crystal; case; method; remark; IR intensity per cell with the field normal to the surface [km/mol]
amorphous SiO2 with 4.1 OH per nm²; "band of the Si-O stretch of OH bonded to Si (mixed with the motion of the slab's own bonds; the lower in wavenumber of 2 such; one mode per cell) at the reacting site after the step O-H* + Hf(NEtMe)4 → O-Hf(NEtMe)3* + HNEtMe, 1.5 nm² cell"; r2SCAN+rVV10; "not checked against measurements; one small patch, and a learned potential made the glass; the product may have lower forms"; 4.7
otherwise H-covered Si(001)-2×1; "band of the Si-H stretch of SiH2 bonded to two Si (the higher in wavenumber of 2 such; one mode per cell) at the reacting site before the step Cl* + H* → HCl(g) (with both atoms from the first of two neighbouring top atoms that aren't dimerised (SiH-Cl and SiH-H); each site atom also has an outer H), 2.4 nm² cell"; r2SCAN+rVV10; "not checked against measurements; this method's intensities are noisy on Si and Ge, and weak ones by twofold or more"; 4.1
NH2/NH-terminated β-Si3N4(0001) (6.0 NH2 nm⁻², 6.0 NH nm⁻²); band of the scissor of NH2 bonded to Si (5 modes per cell) at the reacting site before the step N-H* + Hf(NMe2)4 → N-Hf(NMe2)3* + HNMe2, cell covering 1.5 square nanometres; DFT-PBEsol; not checked against measurements; 150
AlN(10-10) fully covered with Al–NH2 and N–H groups (one adsorbate per top-layer Al or N); "band of the symmetric N-C stretch of CH3 bonded to N (mixed with the rock of CH3 bonded to N; 3 modes per cell) at the reacting site after the step N-H* + Hf(NMe2)4 → N-Hf(NMe2)3* + HNMe2, cell covering 0.9 square nanometres"; rev-vdW-DF2; "not checked against measurements; the product may have lower forms"; 70
amorphous HfO2 with 6.7 F per nm²; "band of the antisymmetric Hf-F stretch of F bonded to two Hf (mixed with the skeletal bend at Hf bonded to five F and O; one mode per cell), 1.2 nm² cell"; rev-vdW-DF2; "not checked against measurements; one small patch, and a learned potential made the glass"; 3.4
bare Cu(111); "band of the C-C stretch of CH bonded to two C (mixed with the bend of CH bonded to two C; the highest in wavenumber of 3 such; 2 modes per cell) at the reacting site after the step aniline → NHPh* + H* (aniline dissociates at a bond to H), 0.9 nm² cell"; DFT-PBEsol; "not checked against measurements; the product may have lower forms"; 1.8